Q: What does r2SCAN+rVV10 give for the reaction Si-N + HCl → Si-Cl + H-N of one molecule with one Si-N bond in Si2N2O in the amorphous state (at one 1.73 Å bond picked for a low transition state, with the attacked Si bonded to 1 O and 3 N, and the leaving N to 3 Si at angles of 93° and 156° to the bond, at the transition state) (remark: a learned potential made the glass; the attacked bond doesn't fully break; a higher saddle may lie on the way)?
A: The internuclear distance r between the attacked silicon and the leaving nitrogen is 1.90 angstrom, the internuclear distance r between the attacked silicon and the chlorine of the attacking molecule is 2.78 angstrom, the separation between the incoming molecule's Cl and the transferred H is 1.73 angstrom and the separation between the departing nitrogen and the hydrogen being transferred is 1.12 angstrom.

Q: What does r2SCAN+rVV10 give for the reaction Si-N + HBr → Si-Br + H-N of one molecule with one Si-N bond in a-SiBCN containing 8 at.% H (Si28B24N54C8H10 cell) (at one 1.66 Å bond picked as typical, with the attacked Si bonded to 3 N and 1 C, and the leaving N to 1 B and 1 Si at an angle of 144° to the bond, in the product) (remark: the glass is a bond-switching model; other bonds change too; the molecule splits at another bond first; the attacked bond doesn't fully break)?
A: The internuclear distance r between the attacked silicon and the leaving nitrogen is 1.77 angstrom, the internuclear distance r between the attacked silicon and the bromine of the attacking molecule is 2.81 angstrom, the separation between the incoming molecule's Br and the transferred H is 3.60 angstrom and the separation between the departing nitrogen and the hydrogen being transferred is 1.02 angstrom.